Calculated properties

According to GGA-PBEsol, the band of the bend of OH bonded to Si (mixed with the motion of the slab's own bonds; Si-O stretch of OH bonded to Si; the higher in wavenumber of 2 such; 3 modes per cell) at the reacting site before the step O-H* + HfBr4 → O-HfBr3* + HBr on α-cristobalite SiO2(101) with 4.9 single silanols per nm² (1.6 nm² cell) (remark: such values missed their lab check in r2SCAN+rVV10) has a harmonic wavenumber (intensity-weighted mean) of 991 cm-1.